Crystal & System & Functional & Remark & ¹⁷O NMR quadrupolar coupling parameter C_Q [MHz] & Electric-field-gradient (EFG) asymmetry η \\
\hline
amorphous InGaZnO4 of low density (4.75 g/cm³) & O atom (bonded to 2 In and 1 Ga; to 2 In, 1 Ga and 1 Zn without the defect; 3.18 Å from the defect) at an O vacancy holding one H (charge +1; as H on metal; the missing O was bonded to 1 In and 3 Zn; nearest metals Zn at 1.9 Å, In at 1.9 Å, Zn at 2.0 Å, Zn at 3.1 Å and Zn at 3.2 Å) & r²SCAN & such values missed their lab check; a learned potential made the glass & 4.60 & 0.32 \\